Simulation summary

Calculations on a neutral missing La atom (9-fold site) in La8Ge5Te (I-4, No. 82) (28-atom supercell, elemental reference states) with r2SCAN yield a formation energy of 2.0 eV.
Calculations on a neutral missing Ag atom in BaAg2BSe4 (I-42m, No. 121) (32-atom supercell, elemental reference states) with r2SCAN+rVV10 yield a formation energy of 0.8 eV.
Calculations on a neutral missing As atom in HfTiAsP (P6_3mc, No. 186) (32-atom supercell, elemental reference states) with PBEsol yield a formation energy of 3.6 eV.
Calculations on neutral La on the Ag site in LaAg3Zn2 (P6/mmm, No. 191) (36-atom supercell, elemental reference states) with LDA (remark: doubtful: it includes the strain energy of another functional's geometry) yield a formation energy of 0.4 eV.
Calculations on a neutral missing Pu atom in fluorite-type PuH2 (24-atom cell, H-rich growth conditions) with HSE06 (remark: not the ground state; doubtful: it includes the strain energy of another functional's geometry) yield a formation energy of -1.9 eV.
Calculations on a neutral missing Au atom (site 2 of 3) in Ca2Au4Ga3Sn (P-4m2, No. 115) (30-atom supercell, elemental reference states) with LDA (remark: doubtful: it includes the strain energy of another functional's geometry) yield a formation energy of 1.4 eV.
Calculations on the neutral Al self-interstitial in ZnAl2Se4 (P-42m, No. 111) (56-atom supercell, elemental reference states) with LDA (remark: doubtful: it includes the strain energy of another functional's geometry) yield a formation energy of 2.5 eV.
Calculations on a neutral missing Sr atom (next to 2 Ga and 5 Zn) in Sr4Zn3Ga (Pmm2, No. 25) (32-atom supercell, elemental reference states) with r2SCAN yield a formation energy of 1.8 eV.
Calculations on a neutral Ba interstitial in Ba2Sr7 (P-3m1) (36-atom cell, Ba-rich) with PBEsol yield a formation energy of 1.5 eV.
With HSE06, we obtain for a neutral Al vacancy (next to 8 Al and 4 Mo) in TiMoAl4 (I-4m2) (48-atom cell, from the pure elements) (remark: doubtful: it includes the strain energy of another functional's geometry) a formation energy of 1.5 eV.
Calculations on a neutral missing In atom (site 1 of 4) in In4Al4PAs7 (R3m, No. 160) (48-atom supercell, elemental reference states) with r2SCAN+D3(BJ) (remark: doubtful: it includes the strain energy of another functional's geometry) yield a formation energy of 3.8 eV.
With PBEsol, we obtain for neutral Pd on the Pt site (site 2 of 5) in MnPt14Pd (P4/mmm, No. 123) (32-atom supercell, elemental reference states) a formation energy of -0.2 eV.
With r2SCAN, we obtain for a neutral missing Pb atom in K2PbZrTe4 (P2/m, No. 10) (32-atom supercell, elemental reference states) (remark: doubtful) a formation energy of 2.6 eV.
With r2SCAN-L, we obtain for a neutral missing Hf atom (site 3 of 3) in Hf5TiC6 (P4/mmm, No. 123) (48-atom supercell, elemental reference states) (remark: doubtful: it includes the strain energy of another functional's geometry) a formation energy of 9.1 eV.
Calculations on a neutral missing Zn atom (site 3 of 3) in MgZnSe2 (Cm, No. 8) (24-atom supercell, elemental reference states) with r2SCAN yield a formation energy of 3.9 eV.
With PET-OMat-S (machine-learned potential), we obtain for neutral Ti on the Al site (5-fold site) in Ti2CoCu3Al2 (Pm, No. 6) (32-atom supercell, elemental reference states) a formation energy of 0.2 eV.